Computed values

Within r²SCAN+rVV10 with HSE06 band edges, the 2D heterostructure ZrSSe/PdSe2 (remark: this method failed a lab check: barrier for holes) is found to have a valence band discontinuity ΔE_v (positive if higher in PdSe2) of 0.310 eV. Within r²SCAN+rVV10 with HSE06 band edges, the 2D heterostructure PdS2/PtTeS (remark: this method failed a lab check: barrier for holes) is found to have a valence band discontinuity ΔE_v (positive if higher in PtTeS) of -0.062 eV. the 2D heterostructure GeH/BiTeI was studied in r²SCAN+rVV10 with HSE06 band edges (remark: unreliable, as it has next to no gap; this method failed a lab check: barrier for holes), where its valence band discontinuity ΔE_v (positive if higher in BiTeI) equals -1.177 eV. the 2D heterostructure BiClTe/MgPSe3 was studied in r²SCAN+rVV10 with HSE06 band edges (remark: this method failed a lab check: barrier for holes), where its valence band discontinuity ΔE_v (positive if higher in MgPSe3) equals -0.730 eV. Bi2Te2S on GeH was studied in r²SCAN+rVV10 with HSE06 band edges (remark: unreliable, as it has next to no gap; this method failed a lab check: barrier for holes), where its valence band discontinuity ΔE_v (positive if higher in GeH) equals 0.463 eV. Within r²SCAN+rVV10 with HSE06 band edges, the 2D heterostructure BiTeCl/In2Se3-oct (remark: this method failed a lab check: barrier for holes) is found to have a valence band discontinuity ΔE_v (positive if higher in In2Se3-oct) of 0.288 eV.